Simulation summary

Compound & Symmetry & System & Functional & Remark & Result \\
\hline
Ba4La3YTe8 & R-3m & neutral La interstitial, 32-atom cell, from the pure elements & r²SCAN & - & E$_{f}$ 2.94 eV \\
tetragonal NpOI & No. 129 & - & LDA+U & - & max. atomic spin moment m$_{s}$ 4.022 μB \\
Ag2TeI6 & - & Bi substituting for Te in a sheet, 1 in 4 & PBEsol & - & work function 5.72 eV \\
orthorhombic scandium cobalt hydride ScCoH$_{3}$ (100) surface & No. 63 & 5.2 Å slab & r²SCAN & - & magnetic moment per atom 0.31 Bohr magnetons per atom \\
rhombohedral La$_{3}$Ga$_{6}$Si$_{5}$Ge & No. 146 & - & HSE06 & - & atomic volume 22.0 Å³/atom \\
monoclinic AgNCO & No. 11 & neutral carbon on the nitrogen site, periodic cell with 32 atoms & HSE06+D3(BJ) & - & computed maximum bandgap in the neighbourhood of the Fermi energy 1.806 eV; computed energy gap between occupied and unoccupied states 1.409 eV; net spin magnetisation per cell 1 μB; max. atomic spin moment m$_{s}$ 0.289 μB \\
L12 NbRu$_{3}$ & No. 221 & cobalt atom occupying a ruthenium lattice site, 8.33% Co-doped & r²SCAN & - & lattice constant a 3.853 Å; doped-site bond distance d$_{avg}$, averaged over the 12 nearest neighbours 2.698 Å; volume change per atom -1.452 % \\
monoclinic Sb$_{2}$AsS$_{2}$ & No. 12 & aluminum atom occupying an arsenic lattice site, sublattice concentration 1/6 & B3PW91 & - & computed maximum bandgap in the neighbourhood of the Fermi energy 0.968 eV; computed energy gap between occupied and unoccupied states 0.968 eV \\
orthorhombic titanium gallium carbide Ti$_{3}$GaC & No. 65 & neutral gallium-site vacancy, periodic cell with 30 atoms & HSE06 & - & N(E) within ~0.4 eV of E$_{F}$ 0.504 states/eV per atom \\
tetragonal intermetallic MnIn & No. 123 & - & PBEsol+SOC & - & magnetic moment per atom 1.38 Bohr magnetons per atom \\
cubic TiS2 & Fd-3m & Ta substituting for Ti, 1 in 16 & mBEEF & doubtful: it includes the strain energy of another functional's geometry & substitutional energy 0.91 eV \\
As$_{2}$Se$_{3}$ & - & silicon atom occupying an arsenic lattice site (6-fold site) in a sheet, 6.25% Si-doped & r²SCAN & doubtful & net spin magnetisation per cell 0.487 μB; max. atomic spin moment m$_{s}$ 0.025 μB \\
rhombohedral intermetallic Mo$_{3}$Co$_{3}$Al$_{2}$ (10$\bar{1}$0) surface & No. 155 & 4.0 Å slab & PBEsol & - & N(E) within ~0.2 eV of E$_{F}$ 1.181 states/eV per atom \\
rhombohedral scandium cobalt tin oxide Sc$_{2}$CoSnO$_{6}$ & No. 146 & - & r²SCAN & - & max. atomic spin moment m$_{s}$ 2.629 μB \\
Co3Ni & Pm-3m & (111) surface, 6.0 Å film & mBEEF & doubtful: it includes the strain energy of another functional's geometry & surface formation energy 2.18 J m⁻² \\
Mg5Sn2 & C2/c & neutral Mg vacancy (11-fold site), 28-atom cell & r2SCAN+SOC & - & N(E) within ~0.4 eV of E$_{F}$ 0.319 states/eV per atom \\